Calculated properties

[RPBE ΔSCF on r2SCAN+rVV10 geometries] bare cubic TaN(100), distorted, surface Ta atom (bonded to 5 N, and to S of the adsorbate; 0.6 Å below the adsorbate-free surface's top heavy atom; one of 2 alike) beside reacted H2S (split into SH (on Ta) and H (on Ta)), coverage 0.65 per nm² (remark: its lab check passed, but had no case like this; the thin slab distorts; the surface is metastable, as it has a lower form; the slab is probably too thin, so it may be 0.4 eV off; its calibration, in a metal, may not carry over; other products may be lower): core-level Ta 4f7/2 binding energy (from the Fermi level, calibrated to one measured line) = 23.61 eV